Relaxed structures from a DFT study of these cases:
- an In vacancy near the interface of amorphous Al2O3 on amorphous In3GaZn2O8
- an In vacancy with added 3 H near the interface of amorphous Al2O3 on amorphous In3GaZn2O8

They can include metastable forms and reference structures, such as a clean host or a free molecule. Learned potentials proposed many of the starting structures, and made any amorphous part.

A periodic cell (Al52Ga10H3In29O158Zn20, charge +5, net moment 1 μB), relaxed in r2SCAN:
272
Lattice="11 0 0 0 11 0 0 0 26.1985" pbc="T T T"
In 8.207 3.574 0.179
O 0.348 10.138 0.218
O 7.527 9.454 0.271
In 2.577 3.814 0.59
O 5.577 7.148 0.615
Zn 6.804 0.165 0.789
Zn 3.519 0.409 0.766
Ga 5.735 5.28 1.041
O 5.974 3.215 1.105
O 9.322 5.046 1.142
In 3.521 7.51 1.115
In 9.411 9.188 1.073
O 1.369 7.803 1.21
O 3.866 5.25 1.44
Zn 0.146 2.569 1.536
In 0.179 6.093 1.47
O 9.242 2.623 1.732
O 3.287 9.736 1.738
O 3.302 2.12 1.915
Zn 1.352 9.757 1.94
O 1.081 4.088 2.328
O 9.461 7.527 2.412
O 5.808 0.183 2.462
O 0.864 0.929 2.503
O 8.87 10.715 2.479
Zn 8.47 5.795 2.742
In 5.338 2.211 2.77
O 6.554 5.631 2.766
O 3.999 7.313 3.198
Ga 10.368 0.219 3.413
Zn 4.072 5.214 3.419
Ga 2.324 1.652 3.456
Zn 8.868 2.875 3.585
O 0.215 9.546 3.625
In 4.305 9.556 3.554
O 0.597 6.602 3.681
O 7.187 2.073 3.911
O 9.458 4.615 4.078
Ga 10.206 7.811 4.125
In 7.279 10.78 4.054
O 4.683 3.559 4.241
O 6.186 9 4.159
O 3.419 0.403 4.293
Zn 2.361 7.196 4.296
In 0.665 4.522 4.372
In 6.374 6.964 4.491
O 10.07 1.599 4.553
O 1.773 2.651 4.922
O 2.673 5.367 4.897
O 8.534 7.21 5.021
O 2.946 8.81 5.227
Zn 1.189 9.603 5.337
In 6.313 2.968 5.599
O 8.746 10.25 5.595
O 6.839 5.073 5.745
O 6.223 0.561 5.81
O 10.849 8.211 5.933
Zn 4.212 0.598 6.01
In 8.95 5.125 6.078
In 3.177 3.906 6.192
O 5.188 7.115 6.241
In 9.233 1.114 6.386
O 0.099 4.901 6.388
Zn 1.2 1.645 6.536
O 4.564 2.413 6.675
O 8.097 2.965 6.786
In 8.863 8.475 6.807
O 1.246 10.722 6.882
Zn 0.407 6.655 7.052
In 3.855 8.348 7.101
Zn 5.799 5.647 7.281
O 10.613 2.01 7.56
O 9.345 6.534 7.686
O 4.357 10.387 7.671
In 6.489 10.835 7.703
O 2.17 2.849 7.772
O 1.832 7.82 7.909
O 4.241 4.736 8.108
O 7.22 8.922 8.064
Ga 0.989 9.52 8.208
O 8.432 0.474 8.321
In 4.067 2.579 8.725
In 7.991 2.507 8.835
O 10.26 9.209 8.857
O 6.027 1.617 9
In 0.424 3.115 9.068
O 6.624 5.84 9.065
Zn 8.652 5.62 9.237
O 4.407 8.113 9.291
O 9.357 3.867 9.682
In 6.575 7.909 9.729
In 4.036 10.175 9.839
Zn 2.294 7.637 9.878
O 1.907 9.739 9.851
O 3.376 1.142 10.138
In 4.786 5.333 10.074
In 9.484 10.993 10.058
O 10.891 1.438 10.378
O 1.894 3.709 10.41
Ga 10.217 8.046 10.379
O 8.566 7.207 10.459
Zn 1.527 0.527 10.645
O 0.598 6.892 10.615
H 6.746 10.638 10.596
O 4.706 3.371 10.707
O 6.106 9.945 10.831
O 8.009 1.519 10.875
Zn 6.075 1.993 11.034
O 3.192 6.343 11.114
O 6.043 6.522 11.51
O 9.985 9.546 11.521
Ga 3.084 2.686 11.598
In 1.39 5.236 11.833
In 9.252 2.841 11.903
H 3.723 6.647 11.878
O 3.764 9.588 12.13
Zn 8.099 6.29 12.154
O 2.124 1.189 12.402
O 10.824 3.982 12.44
H 4.3 8.773 12.414
O 7.933 4.451 12.51
O 5.283 1.4 12.686
O 2.906 4.038 12.835
O 5.273 6.68 12.756
Zn 5.527 10.517 12.826
O 5.38 8.008 13.191
O 10.009 1.359 13.295
O 8.531 7.774 13.325
Ga 9.883 9.072 13.31
In 2.263 9.757 13.525
Ga 0.808 1.512 13.638
O 0.632 8.417 13.658
O 0.918 5.723 13.966
Ga 5.885 2.168 14.236
Al 7.549 4.269 14.243
Al 10.949 4.277 14.17
O 5.697 3.988 14.265
O 7.712 2.444 14.422
Zn 3.818 4.44 14.387
In 7.026 8.301 14.647
O 6.276 10.282 14.568
O 1.191 0.021 14.664
O 0.905 2.933 14.762
O 9.403 9.961 14.845
O 9.379 4.595 14.902
Al 0.697 7.147 14.917
In 9.13 1.095 15.235
O 7.257 5.842 15.273
O 2.997 9.256 15.459
O 3.994 5.861 15.788
O 10.138 7.288 15.764
O 5.208 1.536 15.866
Al 8.941 5.98 15.959
O 5.531 7.691 16.045
Al 3.61 7.667 16.123
Al 6.091 0.003 16.205
O 1.892 6.928 16.161
O 3.007 3.567 16.253
Al 9.717 8.982 16.323
Al 1.825 10.486 16.295
Al 5.731 5.847 16.362
Al 1.193 2.649 16.547
O 8.031 8.46 16.617
O 7.748 0.388 16.735
O 10.351 2.079 16.697
Al 2.287 5.204 16.671
O 2.066 1.142 16.842
Al 4.51 2.851 16.936
O 0.275 9.677 16.924
O 0.597 4.358 16.983
O 5.708 4.182 17.154
O 5.434 9.846 17.367
Al 9.714 3.555 17.464
O 8.829 5.125 17.477
Al 6.514 8.277 17.537
O 7.982 2.857 17.849
O 3.784 7.792 17.932
O 6.588 6.393 17.963
Al 7.214 4.446 18.122
O 2.573 10.211 18.098
Al 7.852 1.185 18.334
O 4.183 2.024 18.426
O 2.497 5.342 18.416
Al 4.089 9.445 18.437
Al 2.504 1.13 18.687
O 1.381 2.599 18.714
Al 0.784 9.61 18.671
Al 2.654 6.966 19.02
Al 1.084 4.394 19.112
O 6.428 0.562 19.189
O 10.156 3.5 19.225
O 1.283 8.009 19.191
O 9.298 0.859 19.328
O 6.785 8.555 19.267
O 10.105 9.101 19.269
O 0.809 0.227 19.501
Al 10.851 1.844 19.512
O 10.994 5.756 19.483
Al 7.177 6.811 19.706
Al 5.032 1.529 19.945
O 7.473 4.746 19.87
Al 10.619 7.452 19.947
Al 9.395 5.053 20.039
O 8.883 6.823 20.063
O 4.502 9.367 20.182
Al 9.42 10.351 20.274
O 3.333 0.842 20.351
Al 6.348 9.991 20.354
O 3.417 6.785 20.572
O 5.867 2.841 20.924
O 1.835 4.31 20.868
O 5.897 6.397 20.873
O 7.937 10.225 21.12
O 0.426 1.916 21.235
Al 6.073 4.646 21.299
Al 4.802 7.758 21.345
Al 0.924 0.204 21.44
O 5.517 0.37 21.427
O 2.029 9.836 21.543
Al 3.744 10.471 21.521
O 9.755 4.68 21.738
Al 2.927 5.49 21.65
O 0.124 7.434 21.652
O 10.389 10.418 21.721
O 6.153 8.773 21.98
Al 1.365 3.094 22.069
Al 6.41 1.713 22.25
O 4.341 4.562 22.193
Al 1.678 8.167 22.408
Al 0.142 5.775 22.571
O 3.599 8.33 22.592
O 8.103 2.141 22.704
Al 7.559 9.494 22.683
O 7.135 4.781 22.797
O 1.914 6.333 22.804
Al 8.687 3.872 22.891
O 2.758 2.385 22.951
O 0.696 4.074 23.306
O 3.91 10.903 23.334
O 0.95 0.435 23.439
Al 10.468 10.011 23.428
Al 4.11 3.387 23.493
O 9.01 8.874 23.477
O 5.553 2.355 23.684
O 7.005 10.96 23.659
Al 2.585 0.879 23.887
O 0.739 8.816 23.888
O 10.161 5.966 24.024
O 5.014 6.459 24.003
Al 8.308 1.175 24.229
Al 6.551 5.766 24.176
Al 4.1 7.887 24.212
Al 5.337 10.744 24.363
O 9.262 3.569 24.546
Al 9.319 7.395 24.47
O 9.769 0.276 24.584
O 7.591 7.09 24.815
O 5.344 9.057 24.841
Al 10.966 4.133 24.889
O 3.989 3.4 25.274
Al 0.438 0.721 25.352
O 2.797 8.037 25.371
O 2.263 0.785 25.576
Al 5.618 2.544 25.583
O 6.558 4.658 25.556
Al 1.013 8.444 25.649
O 7.425 1.743 25.666
O 5.128 0.738 25.837
O 0.29 2.467 25.799
Al 6.548 8.174 25.801
O 10.253 7.816 25.905
O 1.033 5.036 26.008

A periodic cell (Al52Ga10H3In29O158Zn20, charge +5, net moment 1 μB), relaxed in r2SCAN:
272
Lattice="11 0 0 0 11 0 0 0 26.1985" pbc="T T T"
In 8.195 3.587 0.19
O 0.352 10.139 0.224
O 7.532 9.463 0.271
In 2.577 3.813 0.602
O 5.563 7.153 0.594
Zn 6.819 0.174 0.805
Zn 3.52 0.407 0.777
Ga 5.731 5.29 1.047
O 5.975 3.221 1.105
In 3.514 7.515 1.125
In 9.413 9.189 1.084
O 9.319 5.052 1.15
O 1.364 7.801 1.211
O 3.863 5.254 1.442
In 0.181 6.085 1.489
Zn 0.144 2.565 1.556
O 9.239 2.632 1.734
O 3.284 9.736 1.748
O 3.298 2.121 1.916
Zn 1.349 9.758 1.955
O 1.077 4.088 2.34
O 9.465 7.527 2.412
O 5.809 0.19 2.464
O 0.863 0.926 2.516
O 8.867 10.724 2.477
In 5.337 2.216 2.775
O 6.552 5.646 2.763
Zn 8.467 5.803 2.755
O 3.992 7.311 3.204
Ga 10.36 0.218 3.43
Zn 4.06 5.215 3.426
Ga 2.324 1.659 3.467
Zn 8.864 2.882 3.589
O 0.209 9.544 3.63
In 4.296 9.558 3.572
O 0.591 6.597 3.691
O 7.184 2.08 3.918
O 9.455 4.622 4.092
Ga 10.199 7.809 4.132
In 7.269 10.786 4.065
O 4.683 3.566 4.236
O 6.179 9.003 4.166
O 3.432 0.418 4.297
Zn 2.357 7.194 4.313
In 0.659 4.517 4.395
In 6.36 6.963 4.508
O 10.069 1.612 4.553
O 1.775 2.655 4.932
O 2.661 5.364 4.902
O 8.523 7.215 5.017
O 2.937 8.815 5.23
Zn 1.175 9.595 5.351
In 6.308 2.983 5.603
O 8.766 10.261 5.572
O 6.224 0.57 5.824
O 6.821 5.086 5.767
O 10.836 8.207 5.937
Zn 4.207 0.625 6.024
In 8.933 5.13 6.091
In 3.175 3.935 6.229
O 5.156 7.105 6.24
In 9.222 1.126 6.386
O 0.09 4.895 6.421
Zn 1.214 1.628 6.536
O 4.568 2.437 6.688
O 8.103 2.984 6.783
In 8.847 8.492 6.802
O 1.257 10.71 6.893
Zn 0.38 6.66 7.075
In 3.853 8.365 7.109
Zn 5.766 5.653 7.317
O 10.626 1.978 7.563
O 9.32 6.549 7.685
O 4.329 10.414 7.68
In 6.458 10.852 7.728
O 2.171 2.838 7.774
O 1.819 7.827 7.916
O 4.2 4.756 8.126
O 7.211 8.942 8.058
Ga 0.984 9.52 8.23
O 8.409 0.499 8.313
In 4.076 2.628 8.749
In 7.964 2.53 8.833
O 10.235 9.238 8.847
O 6.018 1.637 9.013
In 0.414 3.159 9.027
O 6.579 5.832 9.094
Zn 8.607 5.641 9.236
O 4.44 8.134 9.257
O 9.352 3.889 9.654
In 6.555 7.909 9.721
Zn 2.239 7.483 9.845
O 1.873 9.771 9.875
In 4.002 10.141 9.854
In 9.457 0.003 10.043
O 3.39 1.144 10.168
In 4.682 5.415 10.161
O 10.827 1.49 10.38
O 1.904 3.585 10.418
O 8.521 7.242 10.449
Ga 10.181 8.052 10.353
Zn 1.484 0.609 10.519
O 0.486 6.843 10.57
H 6.722 10.671 10.602
O 4.728 3.396 10.725
O 6.101 9.964 10.846
O 8.009 1.541 10.885
Zn 6.105 2.052 11.067
O 3.11 6.348 11.076
O 6.067 6.515 11.536
O 9.979 9.561 11.516
Ga 3.139 2.597 11.578
In 9.331 2.86 11.831
In 1.506 5.217 11.797
Zn 8.073 6.264 12.113
O 3.782 9.546 12.135
O 2.057 1.001 12.389
O 10.875 4.024 12.413
H 4.213 8.662 12.393
O 7.967 4.419 12.499
O 5.267 1.391 12.698
O 5.429 6.583 12.848
Zn 5.507 10.492 12.797
O 2.862 3.841 12.886
O 5.327 7.935 13.225
In 2.088 9.866 13.228
O 10.024 1.387 13.304
O 8.512 7.75 13.323
Ga 9.835 9.056 13.287
O 0.617 8.437 13.641
Ga 0.817 1.513 13.654
O 1.004 5.699 14.001
Al 10.986 4.283 14.14
Ga 5.871 2.165 14.247
Al 7.577 4.249 14.225
O 5.713 3.989 14.269
Zn 3.851 4.48 14.297
O 7.696 2.431 14.466
In 6.981 8.274 14.611
O 6.125 10.239 14.617
O 1.243 10.992 14.678
O 0.901 2.922 14.774
O 9.401 9.975 14.823
O 9.411 4.588 14.879
Al 0.716 7.147 14.882
In 9.151 1.122 15.236
O 7.277 5.818 15.271
H 4.028 9.727 15.287
O 3.174 9.264 15.4
O 10.156 7.286 15.74
O 4.004 5.807 15.787
O 5.204 1.533 15.888
Al 8.964 5.965 15.936
O 1.93 6.993 16.13
Al 3.661 7.572 16.146
O 5.53 7.65 16.054
Al 6.122 0.022 16.24
O 2.984 3.558 16.288
Al 5.761 5.798 16.349
Al 9.707 8.977 16.286
Al 1.773 10.532 16.317
Al 1.214 2.673 16.559
O 8.021 8.456 16.581
O 7.78 0.38 16.741
O 10.373 2.075 16.72
Al 2.275 5.205 16.653
O 2.07 1.155 16.859
Al 4.497 2.854 16.947
O 0.271 9.666 16.913
O 0.589 4.378 16.975
O 5.72 4.161 17.166
O 5.418 9.832 17.345
Al 9.734 3.563 17.464
O 8.841 5.123 17.463
Al 6.525 8.253 17.528
O 8.002 2.853 17.852
O 3.798 7.772 17.941
O 6.603 6.377 17.959
O 2.573 10.18 18.046
Al 7.233 4.438 18.124
Al 7.87 1.185 18.342
O 4.184 2.022 18.44
O 2.487 5.357 18.401
Al 4.09 9.432 18.443
Al 2.508 1.143 18.704
O 1.392 2.615 18.718
Al 0.786 9.602 18.672
Al 2.661 6.962 19.039
Al 1.089 4.404 19.123
O 6.434 0.552 19.171
O 10.167 3.506 19.227
O 1.293 8.009 19.195
O 9.312 0.858 19.335
O 6.79 8.547 19.253
O 10.114 9.103 19.274
O 0.834 0.232 19.482
Al 10.861 1.848 19.507
O 10.997 5.762 19.486
Al 7.182 6.802 19.705
O 7.487 4.74 19.872
Al 5.042 1.517 19.951
Al 9.402 5.053 20.048
Al 10.622 7.453 19.955
O 8.887 6.824 20.069
O 4.505 9.354 20.179
O 3.341 0.82 20.349
Al 9.424 10.35 20.279
Al 6.351 9.977 20.352
O 3.423 6.776 20.589
O 5.88 2.829 20.928
O 1.836 4.317 20.877
O 5.903 6.385 20.869
O 7.939 10.223 21.116
O 0.438 1.916 21.226
Al 6.081 4.635 21.306
Al 0.932 0.207 21.446
O 5.527 0.359 21.419
Al 4.813 7.739 21.369
O 2.025 9.83 21.534
Al 3.747 10.446 21.53
O 9.765 4.676 21.742
Al 2.932 5.486 21.671
O 0.131 7.432 21.657
O 10.395 10.423 21.72
O 6.164 8.768 21.971
Al 1.363 3.097 22.076
O 4.347 4.551 22.196
Al 6.423 1.697 22.259
Al 1.678 8.171 22.416
Al 0.143 5.778 22.586
O 3.603 8.355 22.59
O 8.112 2.148 22.706
Al 7.56 9.501 22.685
O 7.141 4.784 22.802
O 1.919 6.338 22.818
Al 8.695 3.881 22.903
O 2.758 2.385 22.95
O 0.697 4.074 23.318
O 3.917 10.91 23.332
O 0.957 0.436 23.43
Al 10.472 10.018 23.43
Al 4.115 3.377 23.497
O 9.012 8.884 23.475
O 7.008 10.977 23.649
O 5.556 2.344 23.687
Al 2.589 0.879 23.888
O 5.022 6.484 23.944
O 0.743 8.822 23.891
O 10.14 5.97 24.019
Al 8.321 1.193 24.238
Al 6.549 5.78 24.173
Al 4.103 7.903 24.214
Al 5.342 10.76 24.369
Al 9.314 7.405 24.473
O 9.779 0.284 24.586
O 9.267 3.557 24.558
O 7.585 7.105 24.813
O 5.352 9.07 24.835
Al 10.973 4.109 24.908
O 3.989 3.398 25.275
Al 0.446 0.715 25.368
O 2.799 8.043 25.372
O 2.269 0.773 25.575
Al 5.615 2.541 25.591
O 6.552 4.677 25.556
O 7.426 1.749 25.67
Al 1.012 8.446 25.655
O 5.13 0.741 25.846
O 0.303 2.46 25.813
Al 6.549 8.188 25.805
O 10.25 7.828 25.902
O 1.03 5.032 26.015

A periodic cell (Al52Ga10H3In29O158Zn20, charge +5, net moment 1 μB), relaxed in r2SCAN:
272
Lattice="11 0 0 0 11 0 0 0 26.1985" pbc="T T T"
O 0.312 10.071 0.234
In 8.165 3.59 0.258
O 7.532 9.483 0.257
O 5.529 7.194 0.636
In 2.58 3.778 0.671
Zn 6.874 0.203 0.828
Zn 3.542 0.35 0.784
O 5.963 3.21 1.123
Ga 5.719 5.321 1.072
In 3.467 7.495 1.14
In 9.399 9.132 1.062
O 9.29 5.018 1.231
O 1.313 7.748 1.193
O 3.851 5.247 1.457
In 0.154 6.022 1.49
Zn 0.14 2.443 1.647
O 9.238 2.566 1.748
O 3.251 9.696 1.772
O 3.276 2.054 1.935
Zn 1.317 9.72 1.974
O 1.066 4.013 2.346
O 9.46 7.484 2.379
O 5.817 0.157 2.458
O 8.85 10.672 2.479
O 0.851 0.822 2.593
In 5.322 2.178 2.789
O 6.521 5.644 2.788
Zn 8.442 5.782 2.832
O 3.946 7.279 3.217
Ga 10.302 0.121 3.518
Ga 2.329 1.577 3.51
Zn 4.06 5.191 3.451
Zn 8.844 2.816 3.604
O 0.189 9.459 3.64
In 4.255 9.497 3.601
O 0.565 6.525 3.677
O 7.156 2.029 3.951
O 9.434 4.553 4.12
Ga 10.188 7.752 4.11
In 7.231 10.749 4.103
O 4.681 3.538 4.241
O 6.129 8.976 4.248
O 3.511 0.395 4.323
Zn 2.32 7.139 4.34
In 0.63 4.451 4.405
O 10.051 1.573 4.585
In 6.318 6.924 4.56
O 2.62 5.302 4.891
O 1.756 2.589 4.953
O 8.501 7.145 4.963
O 2.888 8.772 5.243
Zn 1.123 9.532 5.38
O 8.844 10.214 5.477
In 6.289 2.94 5.64
O 6.799 5.051 5.799
O 10.806 8.121 5.929
O 6.313 0.543 5.965
Zn 4.27 0.55 6.073
In 8.916 5.051 6.119
In 3.127 3.894 6.237
O 5.004 6.963 6.21
In 9.15 1.07 6.404
O 0.081 4.826 6.445
Zn 1.162 1.582 6.564
O 4.525 2.402 6.68
In 8.817 8.437 6.74
O 8.103 2.974 6.8
O 1.186 10.661 6.903
Zn 0.349 6.595 7.102
In 3.808 8.31 7.123
Zn 5.718 5.593 7.339
O 10.568 1.922 7.588
O 9.291 6.495 7.681
O 4.284 10.351 7.712
O 2.125 2.817 7.8
O 7.1 8.771 7.841
O 1.752 7.774 7.939
In 6.412 10.773 7.914
O 4.141 4.721 8.164
Ga 0.916 9.463 8.236
O 8.367 0.459 8.341
In 4.067 2.614 8.741
In 7.975 2.528 8.851
O 10.159 9.226 8.852
O 6.012 1.756 9.032
In 0.375 3.143 9.013
O 6.537 5.73 9.127
O 4.323 7.998 9.245
Zn 8.581 5.623 9.254
In 6.518 7.853 9.616
O 9.37 3.896 9.686
Zn 2.265 7.449 9.88
O 1.784 9.721 9.883
In 3.917 10.072 9.916
In 9.4 0.014 10.091
O 3.305 1.147 10.093
O 6.121 10.005 10.112
In 4.617 5.41 10.187
Ga 10.123 8.053 10.342
O 10.793 1.49 10.4
O 8.478 7.23 10.446
Zn 1.426 0.557 10.475
O 1.776 3.636 10.5
O 0.446 6.861 10.578
O 4.615 3.385 10.819
H 6.594 10.504 10.79
O 8.007 1.585 10.901
Zn 6.045 2.007 11.055
O 3.033 6.254 11.178
Ga 3.007 2.564 11.489
O 6.006 6.678 11.52
O 9.927 9.537 11.539
In 1.304 5.282 11.802
In 9.326 2.9 11.856
O 3.772 9.689 12.022
Zn 8.009 6.338 12.152
O 1.997 1.082 12.324
O 7.989 4.476 12.521
O 5.343 7.458 12.536
O 10.859 3.997 12.6
O 5.398 1.253 12.711
O 6.212 8.577 12.729
O 2.892 3.7 13.047
Zn 5.278 10.359 13.007
In 2.151 9.8 13.118
O 9.951 1.316 13.305
Ga 9.903 8.992 13.297
O 8.709 7.59 13.488
Ga 0.727 1.382 13.603
O 0.674 8.395 13.62
H 2.232 3.313 13.689
O 1.08 5.668 14.035
Ga 5.931 2.113 14.225
O 5.766 3.953 14.174
Al 7.614 4.253 14.24
Zn 4.01 4.579 14.302
Al 0.041 4.268 14.364
O 7.731 2.444 14.502
O 1.284 10.905 14.6
O 1.068 2.823 14.661
In 7.168 8.453 14.651
O 9.38 9.911 14.834
O 6.144 10.323 14.772
Al 0.765 7.143 14.883
O 9.405 4.551 14.981
In 9.13 1.083 15.246
O 7.291 5.812 15.276
H 4.112 9.78 15.338
O 3.257 9.309 15.422
O 4.072 5.868 15.763
O 10.243 7.28 15.802
O 5.253 1.602 15.919
Al 8.972 6.023 15.939
O 5.599 7.726 15.989
O 2 7.044 16.113
Al 3.722 7.627 16.141
O 3.038 3.607 16.247
Al 9.782 8.963 16.327
Al 1.841 10.528 16.259
Al 6.131 0.098 16.359
Al 5.817 5.879 16.353
Al 1.287 2.68 16.498
O 10.426 2.114 16.631
O 0.597 4.426 16.576
Al 2.284 5.242 16.587
O 8.101 8.434 16.643
O 7.824 0.389 16.794
O 2.131 1.159 16.802
Al 4.542 2.922 16.94
O 0.332 9.7 16.887
O 5.754 4.228 17.153
Al 9.752 3.614 17.34
O 5.444 9.852 17.411
O 8.875 5.194 17.489
Al 6.56 8.299 17.54
O 8.044 2.904 17.803
O 3.842 7.767 17.943
O 6.61 6.442 17.957
O 2.614 10.206 18.033
Al 7.265 4.485 18.111
O 2.431 5.359 18.349
Al 7.909 1.254 18.354
O 4.211 2.097 18.433
Al 4.1 9.429 18.463
O 1.431 2.685 18.609
Al 0.835 9.649 18.645
Al 2.55 1.181 18.66
Al 2.663 6.959 19.015
O 6.453 0.632 19.145
O 10.243 3.557 19.11
Al 1.135 4.414 19.228
O 1.324 8.047 19.164
O 10.147 9.152 19.228
O 9.35 0.911 19.325
O 6.813 8.588 19.273
O 0.879 0.29 19.427
Al 10.898 1.888 19.446
O 0.048 5.798 19.464
Al 7.203 6.838 19.714
O 7.504 4.792 19.854
Al 10.65 7.494 19.921
Al 5.073 1.595 19.952
Al 9.427 5.084 19.968
O 8.921 6.859 20.023
O 4.511 9.388 20.192
Al 9.439 10.383 20.248
O 3.364 0.887 20.321
Al 6.361 10.03 20.345
O 3.419 6.775 20.574
O 5.904 2.892 20.946
O 1.866 4.321 20.916
O 5.918 6.432 20.884
O 7.954 10.274 21.092
O 0.482 1.958 21.166
Al 6.108 4.683 21.343
Al 0.957 0.244 21.425
O 5.555 0.429 21.393
Al 4.809 7.784 21.364
O 2.064 9.872 21.51
Al 3.773 10.536 21.496
O 9.834 4.64 21.628
O 0.14 7.482 21.623
Al 2.938 5.524 21.713
O 10.423 10.448 21.676
O 6.149 8.839 21.979
Al 1.342 3.112 22.116
O 4.353 4.589 22.232
Al 6.475 1.76 22.289
Al 1.677 8.198 22.405
Al 0.077 5.802 22.544
O 3.577 8.305 22.601
O 8.142 2.291 22.735
Al 7.55 9.587 22.675
O 7.162 4.869 22.834
O 1.848 6.33 22.827
O 2.745 2.425 22.998
Al 8.804 4.109 22.994
O 3.946 10.942 23.293
O 0.97 0.473 23.382
O 0.611 4.063 23.353
O 8.991 8.933 23.44
Al 10.458 10.04 23.388
Al 4.117 3.41 23.534
O 7.022 0.074 23.62
O 5.559 2.387 23.707
O 9.771 5.943 23.741
Al 2.601 0.873 23.88
O 0.736 8.856 23.87
O 4.971 6.472 24.024
Al 8.396 1.338 24.245
Al 6.524 5.818 24.214
Al 4.082 7.916 24.236
Al 9.217 7.428 24.405
Al 5.363 10.796 24.355
O 9.8 0.307 24.56
O 9.311 3.476 24.64
O 7.516 7.176 24.823
O 5.323 9.106 24.831
Al 0.049 3.845 24.991
O 3.973 3.384 25.314
Al 0.471 0.605 25.381
O 2.765 8.034 25.377
O 2.288 0.61 25.55
Al 5.605 2.526 25.616
O 6.569 4.727 25.607
Al 0.978 8.409 25.637
O 7.429 1.762 25.688
O 5.13 0.741 25.848
O 10.229 7.761 25.807
Al 6.499 8.232 25.834
O 0.384 2.317 25.892
O 0.987 4.94 26.016
